| compound | system | method | remark | result |
|---|---|---|---|---|
| a-HfO2 (6.7 OH/nm²) | reaction O-H* + Y(MeCp)3 → O-Y(MeCp)2* + MeCpH (Y(MeCp)3 = tris(methylcyclopentadienyl)yttrium) at a full inhibitor layer of (dimethylamino)trimethylsilane (bound by SiMe3(NMe2) + H* → SiC3H9* + C2H7N; 2.5 per nm²), 1.19 nm² cell | HSE06-D3(BJ)//r2SCAN+rVV10 | not checked against measurements; a surface atom is drawn up, over an unknown barrier; an unconfirmed saddle; one patch of a glass that a learned potential made | apparent barrier (transition state vs. separated reactants) 1.70 eV; transition-state energy relative to the adsorbed state 2.71 eV; change in transition-state energy on inhibition, inhibited minus uninhibited, most favourable site on each surface 2.74 eV |
| (2×1)-reconstructed Si0.5Ge0.5(100) with each dimer atom capped by one H | reaction Ge-H* + Si3H8 → Ge-SiH3* + SiH3(SiH3), 1.22 nm² cell | r2SCAN+rVV10 | one random arrangement of the alloy | Ge–Si separation at the saddle point for the bond that forms 2.59 Å; Si–H separation at the saddle point for the bond that forms 1.78 Å; Ge–H separation at the saddle point for the bond that breaks 1.95 Å; minimum possible magnitude of the transition state's imaginary frequency 697 cm-1 |
| clean copper (111) surface | reaction HfCp(NMe2)3 → C11H22HfN3* + H* (by C-H scission; HfCp(NMe2)3 = (cyclopentadienyl)tris(dimethylamido)hafnium) at a full inhibitor layer of isopropanol (bound by iPrOH → C3H7O* + ½ H2; 3.4 per nm²), 1.48 nm² cell, gas at 10 Pa | transition-state theory on r2SCAN+rVV10 | not checked against measurements; a product has no bond to the surface, and might desorb; assumes that the H is carried off; the inhibitors move aside, over an unknown barrier; with estimated vibrations | log10 of the site-normalised net rate (s⁻¹) at 150 °C, parallel reactions not considered -7.7; log10 of the site-normalised net rate (s⁻¹) at 250 °C, parallel reactions not considered -6.7; log10 of the site-normalised net rate (s⁻¹) at 350 °C, parallel reactions not considered -6.0 |
| clean tungsten (110) surface | reaction MoCl5 → MoCl4* + Cl* at a full inhibitor layer of acetone (bound by acetone → C3H5O* + ½ H2; 4.7 per nm²), 1.48 nm² cell | optB88-vdW//r2SCAN+rVV10 | not checked against measurements; an unconfirmed saddle; the adsorbed precursor is ionized, so this holds only at about one per cell; the inhibitors move aside, over an unknown barrier | transition-state energy relative to the adsorbed state 0.53 eV |
| W native oxide, modeled as a-WO3 with 4.1 OH/nm² | reaction Hf(NMe2)4 → HfC8H24N4(H2)* (in which the surface's O-H bond parts, with what it took from the surface in brackets; Hf(NMe2)4 = tetrakis(dimethylamido)hafnium) at a full inhibitor layer of butylphosphonic acid (bound by BuPO3H2 + OH* → PC4H10O3* + H2O; 1.4 per nm²), less one molecule per cell,, 1.46 nm² cell | HSE06-D3(BJ)//r2SCAN+rVV10 | not checked against measurements; one patch of a glass that a learned potential made | ΔEr for forming the adsorbed products from the non-interacting reactants -4.26 eV |
| clean (100)-oriented TiN surface | reaction [C6H6O3P]* + Ru(tmm)(CO)3 → [C6H6O3P]Ru(tmm)(CO)2* + CO (Ru(tmm)(CO)3 = tricarbonyl(trimethylenemethane)ruthenium) at a full inhibitor layer of phenylphosphonic acid (bound by PhPO3H2 → PC6H6O3* + ½ H2; 4.5 per nm²), 1.78 nm² cell | rev-vdW-DF2//r2SCAN+rVV10 | not checked against measurements; from a constrained structure, not a true saddle; its electronic state is in doubt | transition-state energy relative to the adsorbed state 5.83 eV |
| amorphous MoO3 with 4.1 OH per nm² (a model of molybdenum's native oxide), carrying the product of Ru(PhEt)(Et-chd) → Ru(PhEt)* + Et-chd | reaction Ru(PhEt)* + H2 → Ru(H2)* + PhEt, 1.46 nm² cell | rev-vdW-DF2//r2SCAN+rVV10 | not checked against measurements; a lower path may exist; from a constrained structure, not a true saddle; its electronic state is in doubt; one patch of a glass that a learned potential made; the precursor's own reaction is doubtful | apparent barrier (transition state vs. separated reactants) 0.59 eV |
| α-cristobalite SiO2(101) with 4.9 Cl per nm² | reaction Cl* + HfCp(NMe2)3 → NMe2* + Hf(C5H5)Cl(NMe2)2 (HfCp(NMe2)3 = (cyclopentadienyl)tris(dimethylamido)hafnium), 1.63 nm² cell | optB88-vdW//r2SCAN+rVV10 | r2SCAN+rVV10 missed its lab check on barriers; a lower path may exist | transition-state energy relative to the adsorbed state 0.91 eV; apparent barrier (transition state vs. separated reactants) 0.07 eV |
| clean ruthenium (0001) surface | tricarbonyl(trimethylenemethane)ruthenium adsorbed on a full inhibitor layer of 1,3-diisopropylimidazol-2-ylidene (bound by IiPr → C9H15N2* + ½ H2; 1.9 per nm²), less one molecule per cell,, 1.57 nm² cell | transition-state theory on rev-vdW-DF2//r2SCAN+rVV10 | not checked against measurements; with estimated vibrations | Arrhenius Ea for molecular desorption at 250 °C 3.37 eV; log10[k_des,mol (s⁻¹)] at 150 °C -22.0; log10[k_des,mol (s⁻¹)] at 250 °C -14.3; log10[k_des,mol (s⁻¹)] at 350 °C -9.1 |
| amorphous MoO3 with 4.1 OH per nm² (a model of molybdenum's native oxide) versus amorphous SiO2 with 4.1 OH per nm² | initial uptake of bis(cyclopentadienyl)ruthenium with no inhibitor, precursor at 10 Pa | transition-state theory on r2SCAN+rVV10 (no better than guessing on published processes) | this method missed its lab check on sticking probabilities; first steps on ideal surfaces, not a film's selectivity; one patch of a glass that a learned potential made; the limits are for a further step that takes 1 s or no time; the slab has a lower form; this approach missed its lab check on selectivity; uptake on oxidised Mo is rough | lower limit of log10 of the uptake rate on oxidised Mo over that on SiO2 at 150 °C 8.6; upper limit of log10 of the uptake rate on oxidised Mo over that on SiO2 at 150 °C 18.2 |
| wurtzite CoO(0001) with 5.7 bridging OH per nm² (a model of cobalt's native oxide) | reaction C2H5O* + H2 → EtOH + H* at a full inhibitor layer of ethanol (bound by EtOH + OH* → C2H5O* + H2O; 5.7 per nm²), 1.40 nm² cell, gas at 10 Pa | transition-state theory on optB88-vdW//r2SCAN+rVV10 | r2SCAN+rVV10 missed its lab check on layers' densities and losses; the reference surface relaxed to a lower form; this method nearly closes the oxide's gap | lg(k_rev/s⁻¹), T = 250 °C 10.1; Ea for desorption of the gaseous product (Arrhenius, 250 °C) 0.78 eV; log10 k_des (k_des in s⁻¹) for the gaseous product at 250 °C 10.3; log10 of the reaction probability at 250 °C -7.9 |
| β-Si3N4(0001) surface terminated with 6.0 Si-H and 6.0 NH groups per nm² | reaction Si-H* + HfCp(NMe2)3 → Si-Hf(C5H5)(NMe2)2* + HNMe2 (HfCp(NMe2)3 = (cyclopentadienyl)tris(dimethylamido)hafnium), 1.50 nm² cell | rev-vdW-DF2//r2SCAN+rVV10 | not checked against measurements | ΔE, separated reactants → separated products 0.86 eV |
| clean, unfunctionalized surface of amorphous Al2O3 | reaction Ru(tmm)(CO)3 → Ru(tmm)(CO)2* + CO (Ru(tmm)(CO)3 = tricarbonyl(trimethylenemethane)ruthenium), 1.11 nm² cell | optB88-vdW//r2SCAN+rVV10 | r2SCAN+rVV10 missed its lab check on barriers; one patch of a glass that a learned potential made; the adsorbed molecule has a nearly broken bond | transition-state energy relative to the adsorbed state 1.30 eV |
| Ge(100)-(2×1), with one H on each dimer atom | reaction Ge-H* + Ru(EtCp)2 → Ge-Ru(EtCp)* + EtCpH (Ru(EtCp)2 = bis(ethylcyclopentadienyl)ruthenium), 1.28 nm² cell | r2SCAN+rVV10 | this method missed its lab check on barriers; a lower path may exist | transition-state energy relative to the adsorbed state 1.50 eV; apparent barrier (transition state vs. separated reactants) 0.84 eV |